{"compound": "Ti atom at an interstitial site inside a suspended 2H-MoTe2 monolayer", "method": "HSE06 hybrid DFT", "remark": "such values missed their lab check", "(1+/0) donor level above the valence band [eV]": 0.00, "(1+/0) donor level below the conduction band [eV]": 1.57, "defect level ε(+1/0) with respect to the vacuum level [eV]": -5.22, "(0/1-) acceptor level above the valence band [eV]": 1.27, "(0/1-) acceptor level below the conduction band [eV]": 0.30, "defect level ε(0/-1) with respect to the vacuum level [eV]": -3.95}
{"compound": "Sc-doped monoclinic ZrO2 (P21/c) with Sc on 6.25% of cation sites and charge-compensating vacancies on 1.56% of O sites", "system": "in-plane cell vectors of the polar phase's (001) plane scaled by +2% biaxial strain, own orientation of lowest energy, one special quasi-random Zr30Sc2O63 cell", "method": "DFT (PBEsol)", "remark": "not checked against measurements", "relative energy with respect to the ferroelectric Pca2_1 film [meV per formula unit]": -82.9}
{"compound": "dissociative ionization of gaseous CoO(OH)2 to CoO(OH)⁺ + OH + 2e⁻ by electron impact", "method": "ωB97M-V//ωB97X-D3(BJ)", "remark": "not checked against measurements; unsure, as CCSD(T) disagrees; a ground state's spin is unsure; spin-contaminated", "thermochemical onset at 0 K [eV]": 12.51}
{"compound": "dissociation of adsorbed SiHF2 into adsorbed SiHF and F on Mo(110)", "method": "harmonic transition-state theory on rev-vdW-DF2", "remark": "this method missed its lab check on barriers", "base-10 logarithm of the forward reaction rate constant in s⁻¹ at 200 °C": 7.8, "base-10 logarithm of the forward reaction rate constant in s⁻¹ at 300 °C": 8.6, "base-10 logarithm of the forward reaction rate constant in s⁻¹ at 400 °C": 9.3, "common logarithm of the rate constant of the back reaction in s⁻¹ per site, at 300 °C and unit coverages": 6.9}
{"compound": "amorphous InGaZnO4 (cooled at 270 K/ps)", "system": "O atom (of a hydroxyl; neighbours Ga at 1.91 Å (which has 3 O), In at 2.31 Å (6 O), In at 2.44 Å (5 O); H at 1.016 Å; 1.02 Å from the defect) at interstitial H (charge -1; as a hydroxyl; nearest metals Ga at 2.3 Å, Ga at 2.6 Å, In at 2.9 Å, Ga at 2.9 Å and Zn at 3.0 Å)", "method": "LAK on r2SCAN geometries", "remark": "such values missed their lab check; a learned potential made the glass; metals trap two of the electrons, and in HSE06 such forms are almost never as stable as charge +1; includes a lasting rearrangement of the glass", "oxygen-17 quadrupolar coupling C_Q [MHz]": 4.82, "asymmetry parameter of the nuclear quadrupole interaction": 0.77}
{"compound": "Si(110) with a single fluorine atom chemisorbed on each first-layer silicon atom", "system": "etch step (*Si)(*SiF)2SiF + H2O(g) → (*Si)(*SiF)SiF(OH) + *SiHF (H2O breaking the Si-Si chain bond), 1.25 nm² slab model", "method": "HSE06-D3(BJ)//r2SCAN+rVV10 with a ωB97M-V cluster correction", "remark": "r2SCAN+rVV10 missed its lab check on barriers", "E(TS) − E(adsorbed reactants) [eV]": 3.15, "TS energy relative to isolated reactants [eV]": 2.78, "reverse barrier height [eV]": 2.99}
{"compound": "α-germanium", "system": "point defect Mg_Ge, defect charge -2, lattice constants taken from experiment", "method": "r2SCAN meta-GGA", "remark": "such values missed their lab check; one k-point can split like atoms by about 0.3 eV", "mean Ge 2p BE shift vs. defect-free bulk in the initial-state approximation (3 atoms 2.5 Å from the defect centre, lower-valued of 2 groups at this distance) [eV]": -1.29, "initial-state ΔE_B(Ge 2p) w.r.t. perfect crystal (one atom at r = 2.5 Å from defect center, higher-valued of 2 site types at this r) [eV]": -1.23, "mean initial-state Ge 2p binding energy shift of 12 atoms at 4.0 Å from the defect centre, relative to the pristine crystal [eV]": -0.48}
{"compound": "hydroxylated ZrO2(-111) in the monoclinic phase, with 4.5 bridging OH/nm²", "system": "reaction Ru(chd)(CO)3 → Ru(chd)(CO)2* + CO (Ru(chd)(CO)3 = tricarbonyl(1,3-cyclohexadiene)ruthenium), 1.33 nm² supercell, gas pressure 10 Pa", "method": "transition-state theory on optB88-vdW//r2SCAN+rVV10", "remark": "r2SCAN+rVV10 missed its lab check on sticking probabilities", "Arrhenius activation energy of the surface reaction starting from the adsorbed state at 250 °C [eV]": 1.24, "log10(k/s⁻¹) from the adsorbed state at 250 °C": 0.8, "log10 of the rate constant of the reverse reaction in s⁻¹ at 250 °C": 8.0, "log10 of the reaction probability per surface collision at 250 °C": -10.0}
{"compound": "hydrogen interstitial defect in amorphous In-Ga-Zn oxide of metal composition In:Ga:Zn = 3:1:1", "system": "defect charge -1, H bridging In and Ga at 1.81 and 1.85 Å respectively, H to nearest O 2.28 Å", "method": "r2SCAN meta-GGA", "remark": "a learned potential made the glass; this method's wavenumbers just missed their lab check", "highest harmonic wavenumber of H [1/cm]": 1571, "Bader net charge on hydrogen [e]": -0.43}
{"compound": "gas-phase reaction CoH(PF3)4 → CoH(PF3)3 + PF3", "method": "PBE0-D3(BJ)", "remark": "the same calculation in ωB97M-V missed its lab check", "reaction enthalpy at 298 K [kJ mol⁻¹]": 197.2, "entropy of reaction at 298 K and 1 bar [J/(mol K)]": 205}
{"compound": "gaseous [Zr(NCO)4]2", "method": "PBE0-D3(BJ)", "molecular dipole moment [D]": 0.30, "HOMO energy level [eV]": -8.93, "calculated E_LUMO − E_HOMO [eV]": 5.77, "ZPE [kJ mol⁻¹]": 283.9, "entropy at 298 K and standard pressure [J/(mol K)]": 830, "harmonic wavenumber of the most intense infrared absorption [1/cm]": 2333}
{"compound": "RhCl2(OH)⁻(g) → RhCl2⁻(g) + OH(g)", "method": "ωB97M-V//ωB97X-D3(BJ)", "remark": "not checked against measurements", "E_diss at 0 K [eV]": 2.43}